Computed values

ScNbCo in C2/m, #12 | r²SCAN | nearest-neighbour bond length d(Nb–Co) 2.37 Å | nearest-neighbour bond length d(Sc–Co) 2.74 Å
Cr4Zr3NbF24 in Pm, #6 | r2SCAN+U | nearest-neighbour bond length d(Nb–F) 1.92 Å | nearest-neighbour bond length d(Zr–F) 1.96 Å | nearest-neighbour bond length d(Cr–F) 1.99 Å
Li6Eu5Sn9 in Cmcm | r²SCAN | nearest-neighbour bond length d(Li–Sn) 2.78 Å | nearest-neighbour bond length d(Li–Eu) 3.28 Å | nearest-neighbour bond length d(Eu–Sn) 3.32 Å
K5NaO2Se in P4/mmm, #123 | r2SCAN+rVV10 | nearest-neighbour bond length d(Na–O) 2.16 Å | nearest-neighbour bond length d(K–O) 2.63 Å | nearest-neighbour bond length d(K–Se) 3.40 Å